Calculated properties

- Al<sub>0.75</sub>Zr<sub>0.25</sub>B<sub>2</sub> (P6/mmm), random solid solution: r²SCAN mean nearest neighbour distances (Al–B) 2.43 Å, mean nearest neighbour distances (Zr–B) 2.49 Å
- Nb<sub>3</sub>Te<sub>2</sub>Se<sub>2</sub> (P6<sub>3</sub>/m), random solid solution: r2SCAN+rVV10 mean nearest neighbour distances (Nb–Te) 2.83 Å, mean nearest neighbour distances (Nb–Se) 2.70 Å